Computed values

- Ti2Al2C3O (P-3m1): DFT-r2SCAN shear modulus 74 GPa, modulus of elasticity in tension 199 GPa
- monoclinic VO$_{2}$ (P2$_{1}$/c): r2SCAN+U shear modulus 68 GPa, modulus of elasticity in tension 180 GPa